* bare TiN(100), dicarbonyl(methylcyclopentadienyl)(nitrosyl)molybdenum adsorbed on a full inhibitor layer of aniline (bound by aniline → C6H6N* + ½ H2; 4.5 per nm²), less one molecule per cell,, 1.78 nm² cell: transition-state theory on rev-vdW-DF2//r2SCAN+rVV10 (remark: not checked against measurements; its electronic state is in doubt; with estimated vibrations) Arrhenius activation energy for molecular desorption (250 °C) 0.55 eV, log10[k_des,mol (s⁻¹)] at 150 °C 11.3, log10[k_des,mol (s⁻¹)] at 250 °C 12.6
* Ru (0001), bare, reaction HfCp(NMe2)3 → C11H22HfN3* + H* (by C-H scission; HfCp(NMe2)3 = (cyclopentadienyl)tris(dimethylamido)hafnium) at a full inhibitor layer of 1-octanethiol (bound by OctSH → C8H17S* + ½ H2; 5.7 per nm²), 1.57 nm² supercell, gas pressure 10 Pa: transition-state theory on optB88-vdW//r2SCAN+rVV10 (remark: not checked against measurements; from a constrained structure, not a true saddle; the inhibitors move aside, over an unknown barrier; with estimated vibrations) activation energy of the reaction from the adsorbed state, from the local Arrhenius slope at 250 °C 8.00 eV, common logarithm of the forward reaction rate coefficient (per second, from the adsorbed state) at 250 °C -68.7, log10 of the reaction probability at 250 °C -82.0
* pristine amorphous HfO2, reaction [C6H6N]* + Ru(tmm)(CO)3 → [C6H6N]Ru(tmm)(CO)2* + CO (Ru(tmm)(CO)3 = tricarbonyl(trimethylenemethane)ruthenium) at a full inhibitor layer of aniline (bound by aniline → C6H6N* + H*; 1.7 per nm²), lateral cell area: 1.19 nm²: r2SCAN+rVV10 (remark: an unconfirmed saddle; one patch of a glass that a learned potential made) Bader charge of the reacting N atom at the transition state -1.31 e, Bader charge of the reacting Ru atom at the transition state 0.85 e, Bader charge of the reacting C atom at the transition state 1.11 e
* W (110), bare, tetrakis(dimethylamido)hafnium adsorbed on a full inhibitor layer of (dimethylamino)dimethyl(octyl)silane (bound by SiMe2(nOct)(NMe2) → SiC11H26N* + CH3*; 1.3 per nm²), 1.48 nm² supercell, gas pressure 10 Pa: transition-state theory on rev-vdW-DF2//r2SCAN+rVV10 (remark: not checked against measurements; its electronic state is in doubt; with estimated vibrations) log10 θ_eq of the intact molecule at 250 °C, neglecting reactions -9.4